Calculated properties

Crystal & Space group & Functional & Result \\
\hline
Bi3 In1 Te6 & R3m, rhombohedral & HSE06+D3 & heat of formation -0.28 eV/atom \\
B1 S1 Se2 Tl3 & P2$_{1}$/m, monoclinic & r2SCAN+rVV10 & average volume per atom 26.4 Å³ per atom \\
MgHg2CdS4 & I-42m & r2SCAN+rVV10 & net spin moment 0.00 Bohr magnetons per atom \\
cryolite-type Na$_{3}$TiF$_{6}$ & - & r2SCAN+U & heat of formation -3.31 eV/atom \\